HSE06 gives Cu2Hf (P6/mmm) ((0001) biaxial strain, ε = +2.25%) a N(E) within ~0.2 eV of E_F of 0.424 states/eV per atom, a mean Fermi speed of 5.354 10⁵ m/s and a mean in-plane stress σ_∥ (positive = tensile) of 6.071 GPa.
AM05 gives MoZn6 (Fm-3m) a N(E) within ~0.2 eV of E_F of 0.731 states/eV per atom.
r2SCAN predicts that CdMgZn2 (I4/mmm) has a N(E) within ~0.2 eV of E_F of 0.299 states/eV per atom, a direction-averaged Drude plasma frequency of 9.311 eV, an unscreened plasma energy in the basal plane of 9.163 eV, a c-axis unscreened plasma energy of 9.600 eV, a (ρλ)_avg over directions of 8.097 10⁻¹⁶ Ω m² and a (ρλ)_ab of 8.460 10⁻¹⁶ Ω m².
HSE06 gives CoCu4Nb (F-43m) a N(E) within ~0.2 eV of E_F of 0.158 states/eV per atom, a Hill-averaged shear modulus G_H of 52.71 GPa, a Young's modulus E in the Hill approximation of 144.0 GPa, an elastic stiffness constant C11 of 293.8 GPa, an elastic stiffness constant C12 of 121.2 GPa and an elastic stiffness constant C44 of 37.46 GPa.
MS2 predicts that Si4TaV (Cm) has a N(E) within ~0.2 eV of E_F of 0.554 states/eV per atom.
HSE12 gives B6HfSc2 (P6/mmm) a N(E) within ~0.2 eV of E_F of 0.162 states/eV per atom, a Hill-averaged shear modulus G_H of 236.8 GPa, a Young's modulus E in the Hill approximation of 525.1 GPa, an elastic stiffness constant C11 of 575.7 GPa, an elastic stiffness constant C12 of 52.57 GPa and an elastic stiffness constant C13 of 81.79 GPa.
r²SCAN+rVV10 gives dicobalt carbide (Co2C) (Pnnm) a N(E) within ~0.2 eV of E_F of 0.867 states/eV per atom.
PBEsol gives CuInTi2 (P4/mmm) a N(E) within ~0.2 eV of E_F of 1.226 states/eV per atom, a mean Fermi speed of 2.884 10⁵ m/s and a DOS spin polarization near E_F of -3.95 %.